At the DFT (r2SCAN) level, an In vacancy near the interface of pseudomorphic In0.5Ga0.5As on InP(001) (3.7 Å into the InP from interface 1, at a site bonded to 4 P, Fermi level at the VBM of In0.5Ga0.5As, against tetragonal In) (remark: one site in one model; the defect moves or rebonds away from this site; not converged with the cell's size; not checked against measurements) shows a formation energy (q = -1) of 4.24 eV.
According to r2SCAN on HSE06 geometries, a complex of a lithium atom occupying a magnesium lattice site and a scandium atom occupying a magnesium lattice site in rocksalt MgO (charge +1, spin 1/2, about Cs symmetry, nucleus: Mg with 6 O at 2.01 to 2.21 Å, 2.21 Å from the atom with the most spin) (remark: HSE06, which gave the structure, may spread the hole too far; the isotropic part lacks core polarization) has a ²⁵Mg Fermi contact term a_iso of 3.65 MHz and a ²⁵Mg axial hyperfine parameter b (A∥ = a + 2b) of -0.41 MHz.
According to DFT (r2SCAN), Zn_i at the As core of the Lomer edge dislocation in GaAs (F-43m, no. 216) (Burgers vector 1/2⟨110⟩, line along ⟨110⟩, glide plane (001), core structure: 5/7 ring, one defect per 16.0 Å of line) (remark: this method missed its lab check in Si; may be much too strong, as the cell's other dislocations add to the shear; the clean dislocation would itself be charged; the crystal between the cell's cores is strongly sheared) has a binding energy of the defect to the dislocation, positive for attraction, Fermi level 47% of the way from VBM to CBM, charge state 0 at the core vs +2 in the bulk of 1.21 eV.
According to LAK on r2SCAN geometries, an O atom (bonded to 1 In and 2 Ga; 2.59 Å from the defect) at an O vacancy holding two H (charge 0; as two H on metals; the missing O was bonded to 1 In and 2 Ga; nearest metals Ga at 1.6 Å, Ga at 2.1 Å, In at 2.4 Å, Ga at 3.2 Å and Ga at 3.6 Å) in amorphous indium gallium oxide with an atomic In:Ga ratio of 1:5 (remark: such values missed their lab check; a learned potential made the glass) has a ¹⁷O C_Q of 4.10 MHz.
At the LAK on r2SCAN geometries level, S-substituted BAs (F-43m, As-site dopant fraction 6.25%, dopant concentration 2.3×10²¹ cm⁻³) (periodic array of neutral dopants, at the undoped r2SCAN lattice, no spin-orbit coupling) (remark: not checked against measurements) shows an EF relative to the CB edge (undoped host, equal number of excess electrons, jellium countercharge) of 0.437 eV.
According to DFT (r2SCAN), BAs (F-43m, no. 216) (in shear on (001) along [110], other stresses relaxed) has a separation of the boron–arsenic neighbours most extended by the load when sheared to 27.6% strain of 2.426 angstrom and a separation of the boron–arsenic neighbours most extended by the load when sheared to 28% strain of 2.443 angstrom.
According to RPBE//r2SCAN+rVV10, the reaction O-H* + Si2Cl6 → O-Si(SiCl3)Cl2* + HCl (first ligand exchange; SiCl3 = trichlorosilyl) on OH-terminated amorphous Al2O3 (7.2 OH/nm²) (1.11 nm² cell) (remark: r2SCAN+rVV10 missed its lab check on barriers; a higher saddle may lie on the way; one patch of a glass that a learned potential made; other bonds change too) has an activation barrier from the adsorbed state of 0.14 eV, an apparent barrier referenced to separated reactants of 0.68 eV, a barrier for the back reaction of the adsorbed products of 0.65 eV and an overall energy barrier including desorption (largest rise from any state to a later one) of 0.68 eV.
At the DFT (r2SCAN) level, the 15 O atoms (those within 4 Å of the defect) at an O vacancy holding one H (charge -1; as H on metal; the missing O was bonded to 1 In and 3 Zn; nearest metals Zn at 1.5 Å, Zn at 1.9 Å, In at 2.2 Å, Zn at 2.7 Å and Zn at 2.9 Å) in amorphous indium zinc oxide with an atomic In:Zn ratio of 1:3 (remark: not checked against measurements; a learned potential made the glass; it may ionize in a larger cell; metals trap two of the electrons, and in HSE06 such forms are almost never as stable as charge +1; without the cell's charged background, about 0.2 eV higher per unit of positive charge) shows a mean initial-state O 1s core-level shift (CLS) in binding energy vs. the same atoms without the defect of -0.10 eV.
At the ωB97X-D3(BJ) level, the gas-phase oxidative-addition pathway from Mo(CH2CHCHCH2)2 + CH4 to MoH(CH2CHCHCH2)2(CH3) shows a S(TS) − ΣS(isolated starting reactants) at 298 K and 1 bar for step 2 of 2 on the singlet path of -168.8 J/(mol K) and a zero-point part of the activation enthalpy with respect to the separated reactants in step 2 of the 2-step singlet mechanism of 5.4 kJ/mol.
According to HSE06-D3(BJ)//r2SCAN+rVV10, the reaction O-H* + Ga(NMe2)3 → O-Ga(NMe2)2* + HNMe2 (first ligand exchange) on OH-terminated β-Ga2O3(010) with 5.8 terminal OH/nm² plus 5.8 bridging OH/nm² (1.37 nm² cell) (remark: not checked against measurements) has an adsorption energy of the reactant before it reacts (negative values mean binding) of -1.87 eV and a reaction energy at the most stable site found, from separated reactants to separated products of -2.04 eV.
At the ωB97M-V/SMD//B3LYP-D4 level, the reaction of HF with Cd(OH)(H2O)2–SeH (model compound for CdSe) that cleaves the Cd–Se linkage in aqueous solution (3 further explicit waters, etchant at 1 mol/L, a path on which the metal first binds the new group) (remark: this method missed its lab check; includes the metal's uptake of water; the metal may hold too few waters) shows a complexation free energy at 25 °C (reactant complex minus separated reactants) of -44.8 kJ/mol, a Gibbs free energy of the first transition state (Cd-F bond formation) relative to the separated reactants at 25 °C of -31.6 kJ/mol, a Gibbs energy with respect to the infinitely separated reactants of the intermediate with the bond intact and a new group other than water coordinated to the metal at 25 °C of -43.1 kJ/mol, a second-transition-state Gibbs free energy relative to the reactant asymptote, Cd-O forms and Cd-Se breaks, 25 °C of 15.6 kJ/mol and a Gibbs free energy change from the separated reactants to the product complex at 25 °C of 3.6 kJ/mol.
According to DFT (r2SCAN), Ta at the Σ3(111)[1-10] symmetric tilt CTB of fcc Ir (substituting for Ir, 5.21 solute atoms per nm²) has a shortest Ta-Ir contact of 2.72 angstrom, a Bader-analysis charge state of the tantalum solute (negative = electrons gained) of 1.75 e and a solute-induced expansion normal to the boundary (relative to the clean boundary) of 0.06 angstrom.
According to HSE06 on r2SCAN geometries, an O atom (bonded to 2 Ga and 1 Zn at 1.81 to 2.07 Å) in amorphous gallium zinc oxide with an atomic Ga:Zn ratio of 2:1 (defect-free, quenched sample 4) (remark: such values missed their lab check; a learned potential made the glass) has a ¹⁷O C_Q of 5.52 MHz.
According to rev-vdW-DF2//r2SCAN+rVV10, H2O2 adsorbate on a clean Cu2O(111) substrate (coverage 0.81 per nm², intact) (remark: at best metastable, as a reacted form is lower in r2SCAN+rVV10) has an E_ads (negative for stable adsorption) of -1.06 eV.
At the r2SCAN-D4/SMD//B3LYP-D4 level, the oxidative attack of aqueous H2O2, together with HF, on the Ge–Si bond of the SiGe model cluster Ge(OH)3-SiH3 (3 further explicit waters, etchant at 1 mol/L, its parts already together, an alternative to the lowest path found, multistep oxidation) (remark: this method missed its lab check; rough, as a constrained structure stands in for a saddle; ωB97M-V's barriers for Ge and SiGe are far above those from measured etch rates) shows a ΔG‡ at 25 °C (maximum rise in G from the reactants or any prior minimum) of 38.4 kJ/mol.
At the RPBE//r2SCAN+rVV10 level, the etch step (*O)Si(OH)3 + H2O(g) → *OH + Si(OH)4(g) (H2O breaking the last Si-O back bond, with a neighbouring group of the surface as the proton's relay; once the site has reacted with 2 H2O) on amorphous Si2N2O terminated with 1.7 NH2, 3.4 OH and 3.4 NH groups per nm² (at the Si that starts bonded to O at 1.62, O at 1.62, O at 1.63 and O at 1.63 Å, whose 1.62 Å bond breaks, 1.18 nm² cell) (remark: not checked against measurements; its edge-sharing tetrahedra may be unusually reactive; one patch of a glass that a learned potential made; one site of one small amorphous model; the surface is metastable, as it has a lower form) shows a ΣE(isolated products) − ΣE(isolated reactants) of 0.35 eV, an energy change on forming the adsorbed products from the separated reactants of 0.14 eV and a desorption energy of the gas-phase product of 0.21 eV.